DFT results

Formula, Space group, Case, Method, Remark, Result
Ge3SeTe2, No. 156, "(11-20) surface plane, 4.1-Å-thick slab", r²SCAN, -, surface energy 0.21 J/m2
HfPtNiZn, No. 216, "neutral Pt-on-Hf antisite defect (Pt_Hf), 32-atom supercell, referenced to the pure elements", PBEsol, -, formation energy 1.68 eV
RuIrCo3, No. 44, "(010) surface plane, 3.5-Å-thick slab", HISS, -, computed band gap 0.00 eV
IrPd7, No. 225, "neutral Ir monovacancy (V_Ir), iridium-rich, 32 atoms/cell", MS-B86bl, -, formation energy 1.19 eV
Bi3InSb2Te9, No. 8, "nanosheet, 2-layer-thick film", HSE06+D3(BJ), -, computed band gap 0.81 eV
Sr2ScNbO6, No. 14, -, DD-RSH-CAM, -, computed widest gap near the Fermi level 5.854 eV; computed gap between filled and empty levels 5.854 eV
Ni8ZnSi2, Immm, "(001) surface, 15.8 Å film", LDA, doubtful: it includes the strain energy of another functional's geometry, surface energy 2.81 J/m2
ZrGeSeTe3, No. 36, "nanosheet, layer count 1", rVV10, -, electron effective mass 0.46 m_e
Ir3Si, "I4/mcm, No. 140", "Bi substitutional on Ir (12-fold site), 1/24 substitution", SCAN+rVV10, -, density of states within about 0.4 eV of the Fermi level 0.427 states/eV per atom
Ga6AlN3P4, No. 160, "neutral N-on-P antisite defect (N_P) (site 2 of 4), 56-atom supercell, referenced to the pure elements", PBEsol, -, formation energy -0.16 eV
NbCrN, No. 129, -, LDA, -, density of states within about 0.2 eV of the Fermi level 0.388 states/eV per atom
VRh2, No. 62, "(100) surface plane, 10.3-Å-thick slab", HSE06, -, computed band gap 0.00 eV